First-principles data

We ran HSE06 ΔSCF on r2SCAN+rVV10 geometries on a C atom (in C4H8O; bonded to 2 H and 2 C; one of 2 alike) of reacted butanal (inserted into a surface Si-O bond) on amorphous SiO2 with 4.1 F atoms/nm² (adsorbate coverage of 0.69 per nm²) (remark: not checked against measurements; one small patch, and a learned potential made the glass; the surface is metastable, as it has a lower form; other products may be lower) and found that its core-level C 1s binding-energy shift (relative to C bonded to 2 H and 2 C in gaseous butanal, a mean over 2 such atoms) is -0.65 eV.
When a C atom (in C5H12CuSi; bonded to 2 H, C and Cu) of the adsorbed product of the step O-H* + Cu(hfac)(vtms) → O-Cu(vtms)* + Hhfac (vtms = vinyltrimethylsilane) on hydroxylated monoclinic HfO2 (-111) facet with 2.3 terminal OH and 2.3 μ-OH groups per nm² (adsorbate coverage of 0.76 per nm²) is calculated with r2SCAN ΔSCF on r2SCAN+rVV10 geometries (remark: not checked against measurements; the product may have lower forms), the core-level C 1s binding-energy shift (relative to C bonded to 2 H, C and Cu in gaseous Cu(hfac)(vtms)) is -0.83 eV, the initial-state part of the C 1s shift (relative to C bonded to 2 H, C and Cu in gaseous Cu(hfac)(vtms)) is 0.02 eV and the final-state (screening) part of the C 1s shift (relative to C bonded to 2 H, C and Cu in gaseous Cu(hfac)(vtms)) is -0.85 eV.